Calculated properties

formula  symmetry  functional  remark  energy of mixing from CsSc2F7 and CsLu2F7 in the Cmmm structure [meV/atom]
orthorhombic CsLuScF7  Amm2, orthorhombic  LDA  doubtful: it includes the strain energy of another functional's geometry  7.911